compound	symmetry	theory	remark	magnetic moment [μB per atom]
AlCdSbTe	R3m, #160	r²SCAN+rVV10	-	0.00
ZrCrN2	Pnma, #62	r²SCAN	-	0.00
ordered Cs0.5Li0.5Cl	P4/nmm, #129	r²SCAN	-	0.00
ZnK4P2	R-3m, #166	r²SCAN	-	0.00
Pt3Fe13	Pm-3m, #221	r²SCAN	-	2.44
RhLi2Ge	F-43m, #216	r²SCAN	-	0.00
Bi3CuHf5	P63/mcm, #193	r²SCAN	-	0.00
TaNiSr4O8	Cmmm, #65	r²SCAN+U	the magnetic order is undecided	0.07
GaCo6La12	Im-3, #204	r²SCAN	the magnetic order is undecided	0.04
Cu2CsP	I41/amd, #141	r²SCAN+rVV10	-	0.00
ZnRb2H4	Pnma, #62	r²SCAN	-	0.00
PrTiN2	R-3m	r²SCAN	4f moments left out	0.00
CsErSe2	R-3m	r²SCAN+rVV10	4f moments left out	0.00
Mn4SrO8	P21/c, #14	r²SCAN	the magnetic order is undecided	0.23
TlInS2	R-3m	r²SCAN	-	0.00
stannite SnCdCu2Te4	-	HSE06+D3	-	0.00
TaSc3N4	Cmmm, #65	r²SCAN	-	0.00
CaCu5-type Cu5Y	-	r²SCAN	-	0.00
V2MgO2F6	P1, #1	r²SCAN+U	the magnetic order is undecided	0.18
Ga2SiS	P-3m1, #164	r²SCAN+rVV10	-	0.00
chalcopyrite CdSiAs2	-	r²SCAN	-	0.00
NiMn2VP2	Pmc21, #26	r²SCAN	-	0.00
Re3NbTa4	Pmmm, #47	r²SCAN	-	0.00
Ga2Mn5Si	I4/mmm, #139	r²SCAN	the magnetic order is undecided	0.84
Zn4TeSe3	R3m	HSEsol	-	0.00
Mn3Cu3O8	P43212, #96	r²SCAN+U	-	0.57
GaCdSbTe	Pmn21, #31	HSE	-	0.00
MoC	F-43m, #216	r²SCAN	-	0.00
Al2BiP	I-42d	r²SCAN+rVV10	-	0.00
NbTaMgBa3O9	P3m1, #156	r²SCAN	-	0.00
Be15Ni2Zr2	R-3m, #166	r²SCAN	-	0.00
CuSmO2	R-3m, #166	r²SCAN	4f moments left out	0.00